crystal & system & functional & remark & result \\
\hline
bismuth cluster of 6 atoms on Ru(0001) precovered with a complete H layer in fcc threefold hollows & minimum-energy surface-parallel geometry & r²SCAN+rVV10 & the flat form may be barely stable, or a saddle & smallest Bi-Bi separation within the cluster 3.14 Å; nearest-neighbour distance to surface H 2.26 Å; net Bader charge of the cluster 1.57 e; cluster net spin magnetic moment from Hirshfeld analysis 0.0 Bohr magnetons; metal–support adhesion energy of the whole cluster, with the free cluster held in its adsorbed shape (positive if bound) 7.99 eV \\
2-atom Bi cluster on the Rh(111) surface & minimum-energy surface-parallel geometry & DFT (PBEsol) & - & smallest Bi-Bi separation within the cluster 3.46 Å; nearest-neighbour distance to surface Rh 2.64 Å; net Bader charge of the cluster 0.86 e; cluster net spin magnetic moment from Hirshfeld analysis 0.0 Bohr magnetons; metal–support adhesion energy of the whole cluster, with the free cluster held in its adsorbed shape (positive if bound) 7.92 eV \\
Bi_5 cluster on the clean ZrN(100) surface & lowest-energy non-flat-lying structure & r²SCAN+rVV10 & the program warned about an electronic state & smallest Bi-Bi separation within the cluster 3.12 Å; nearest-neighbour distance to surface N 2.88 Å; net Bader charge of the cluster -1.58 e; cluster net spin magnetic moment from Hirshfeld analysis 0.0 Bohr magnetons; metal–support adhesion energy of the whole cluster, with the free cluster held in its adsorbed shape (positive if bound) 6.87 eV \\